First-principles data

crystal	symmetry	theory	E_f [eV/atom]	observed
orthorhombic titanium disilicide	Cmcm, orthorhombic	r2SCAN meta-GGA	-0.5	TiSi2 (Fddd): formation enthalpy = -42.9 kcal/mol (298 K)